Simulation summary

Crystal  Space group  System  Theory  Remark  Enthalpy of formation [eV per atom]
HfTaSe2Te2  C2/m, monoclinic  nanosheet, number of layers: 1  MS-B86bl  doubtful: it includes the strain energy of another functional's geometry  -0.8
PdNi5  P-6m2, hexagonal  -  HSE06  doubtful: it includes the strain energy of another functional's geometry  0.0
Na2GaBO4  I-4  -  HSE06  -  -2.1
TlGaSe2  I4/mcm  -  PBEsol  -  -0.5
Ba4GaTaO8  Cmmm, orthorhombic  -  r2SCAN  -  -3.0
Ta2Nb2Ru5Co  Cm  -  PBEsol  -  -0.2
InAl2Se3  C2/m, monoclinic  -  r2SCAN+D3(BJ)  -  -0.7
Mn2Ge  I4/mmm, tetragonal  -  HSE06  doubtful: it includes the strain energy of another functional's geometry  0.0
Ba2LuWO6  Fm-3m  -  PBEsol  -  -3.0
TiMoGe4  F222  -  r2SCAN  -  -0.2
B2Al3N5  Imm2, orthorhombic  -  r2SCAN  -  -1.3
BaSr4Ca  P4/mmm, tetragonal  -  vdW-DF3-opt2  doubtful: it includes the strain energy of another functional's geometry  0.0